First-principles data

We ran SevenNet-0+D3(BJ) (machine-learned potential) on BiInPd2Ti2 [I-42d] and found that its E_f is -0.4 eV/atom.